Task: estimate the r2SCAN+SOC result for holes in the valence band of skutterudite CeFe4P12 (remark: The undoped crystal's own electrons and holes change the coefficient by 10 μV/K or more up to 10¹⁹ per cm³ at 600 K and up to 10²⁰ at 900 K, and the second set's often at heavier doping and lower temperature too. Those values hang on the gap, and on giving electrons and holes the same relaxation time. r2SCAN usually makes a gap too narrow).
Answer: Seebeck coefficient (1e+18 cm⁻³ doping, 900 K) 309 uV/K, Seebeck coefficient (1e+19 cm⁻³ doping, 900 K) 304 uV/K, Seebeck coefficient (1e+20 cm⁻³ doping, 900 K) 255 uV/K and Seebeck coefficient (1e+21 cm⁻³ doping, 900 K) 107 uV/K

Task: estimate the HSE06+SOC result for holes in the valence band of Ag2CdSiSeS3 (space group Cm).
Answer: Seebeck coefficient (1e+18 cm⁻³ doping, 900 K) 718 uV/K, Seebeck coefficient (1e+19 cm⁻³ doping, 900 K) 519 uV/K, Seebeck coefficient (1e+20 cm⁻³ doping, 900 K) 322 uV/K and Seebeck coefficient (1e+21 cm⁻³ doping, 900 K) 140 uV/K

Task: estimate the r2SCAN+U and HSE06 result for Bi2CuFeO6 (space group R3) (remark: signs depend on the cell's orientation).
Answer: piezo constant e11 -0.24 C/m², piezo constant e14 0.22 C/m², piezo constant e15 2.50 C/m², piezo constant e22 1.11 C/m², piezo constant e31 1.97 C/m² and piezo constant e33 3.19 C/m²

Task: estimate the r2SCAN result for Sr2AlO3F (space group P4/nmm) (T = 300 K).
Answer: median speed of heat-carrying phonons along the highest-κ direction 2.8 km/s and median lifetime of heat-carrying phonons along the direction of highest thermal conductivity 5.4 ps

Q: What does r2SCAN give for CaMg2Zn9 (space group R-3m)?
A: The TCR at 300 K is 0.36 % per K, the ρ(77 K) is 2.5 μΩ-cm, the 8 nm wire resistivity at 300 K along the best of three axes is 31 μΩ-cm, the current-weighted electron mean free path at 300 K is 11 nm, the τ_Drude (300 K) is 12 fs and the κel at 300 K from the Wiedemann–Franz relation is 49 W/m·K.

Q: What does r2SCAN give for 3R beta-CuSCN (space group R3m)?
A: The Cu root mean square displacement (1D RMSD) at 0 K is 0.055 angstrom, the C root mean square displacement (1D RMSD) at 0 K is 0.069 angstrom, the N root mean square displacement (1D RMSD) at 0 K is 0.078 angstrom and the S root mean square displacement (1D RMSD) at 0 K is 0.054 angstrom.

Q: What does r2SCAN give for SrNi2P4 (space group Fddd)?
A: The plasma frequency is 2.9 eV, the vF,rms is 0.40 ×10⁶ m/s, the electron–phonon coupling-weighted log-average phonon energy ħω_log is 20 meV, the ħω̄_2 is 28 meV, the λ⟨(ħω)²⟩ is 240 meV² and the λ-weighted median phonon energy is 19 meV.

Task: estimate the r2SCAN+SOC result for holes in the valence band of orthorhombic strontium stannate (space group Pnma).
Answer: Seebeck coefficient (1e+18 cm⁻³ doping, 900 K) 821 uV/K, Seebeck coefficient (1e+19 cm⁻³ doping, 900 K) 623 uV/K, Seebeck coefficient (1e+20 cm⁻³ doping, 900 K) 425 uV/K and Seebeck coefficient (1e+21 cm⁻³ doping, 900 K) 231 uV/K

Task: estimate the r2SCAN+SOC result for CB electrons in Sr2PtHfO6 (space group C2/m).
Answer: maximum power factor divided by relaxation time at 300 K 25 ×10¹⁰ W/(m K² s), maximum power factor divided by relaxation time at 600 K 57 ×10¹⁰ W/(m K² s) and maximum power factor divided by relaxation time at 900 K 88 ×10¹⁰ W/(m K² s)

Q: What does r2SCAN give for Cd2P3Cl (space group C2/c) (T = 300 K)?
A: The median mean free path of heat carriers is 31 nm, the median phonon group velocity (heat-carrying modes) is 1.9 km/s and the median τph (heat carriers) is 14 ps.

Q: What does r2SCAN give for BaPbGeO4 (space group P212121)?
A: The frequency ω of the strongest infrared-active mode is 681 cm⁻¹, the intensity of the strongest IR band is 519 km/mol, the total IR intensity is 4680 km/mol and the largest ωLO among the polar modes is 790 cm⁻¹.

Task: estimate the r2SCAN result for Mg3PdO2(BO3)2 (space group C2/m).
Answer: mean phonon frequency ⟨ω⟩ for Mg atoms 326 cm⁻¹, mean phonon frequency ⟨ω⟩ for Pd atoms 275 cm⁻¹, mean phonon frequency ⟨ω⟩ for B atoms 896 cm⁻¹ and mean phonon frequency ⟨ω⟩ for O atoms 517 cm⁻¹